DFT results

- InBN2 (space group P-4m2), at 4.5 gigapascals: GW (G₀W₀@PBEsol) calculated band gap 1.7 eV
- CsRbOsO2F4 (space group Cm), (001)-plane biaxial strain: +1.5%: B1WC calculated band gap 2.9 eV
- SrGe2Cl6 (space group C2/m): HSE calculated band gap 3.8 eV
- ScAgSe2 (space group P-3m1): r²SCAN+rVV10 calculated band gap 1.0 eV
- PtAu (space group P4/mmm), 1 + 1 superlattice: vdW-DF2 calculated band gap 0.0 eV; vs measured: Au0.5Pt0.5 (alloy): band gap = 0 eV (metallic, no gap)
- Y2SiTe (space group C2/m): HSE calculated band gap 0.0 eV
- PdTeSe (space group P3m1): sX-LDA calculated band gap 0.0 eV
- sodium copper aluminum selenide NaCuAl2Se4 (space group I-4): HSE calculated band gap 2.7 eV